Simulation summary

Calculations on CdZnGa4O8 in F-43m with DFT-PBEsol yield a calculated bandgap energy of 1.98 eV.
With LAK, we obtain for TaNb2C3 in Immm (on the lattice of TaNb2N3) a calculated bandgap energy of 0.00 eV.
In experiments on unstrained Os2Si3 (orthorhombic, Pbcn), the band gap is 2.3 eV. With PBE0@PBE, we obtain for Os2Si3 (osmium sesquisilicide) in Pbcn, #60 (+3% biaxial strain in the (001) plane) a calculated bandgap energy of 2.47 eV.
Experimentally, NaNbO3 (Pbcm) has a band gap of 3.4 eV (approximate typical value). With DFT-r2SCAN, we obtain for NaNbO3 (sodium niobate) in R3m, #160 (remark: doubtful) a calculated bandgap energy of 2.80 eV.
With r2SCAN+rVV10, we obtain for Ga4N in P-43m, #215 a calculated bandgap energy of 0.00 eV.
Calculations on HgZn5S6 in P3m1, #156 with PBE0@PBE yield a calculated bandgap energy of 2.75 eV.
Calculations on Pb3ZrTi2O9 in Cmmm, #65 with DFT-PBEsol yield a calculated bandgap energy of 2.04 eV.
Calculations on InGa5As6 in P3m1, #156 (-3% uniaxial strain along [0001], other dimensions held) with PBE+D3(BJ) yield a calculated bandgap energy of 0.17 eV.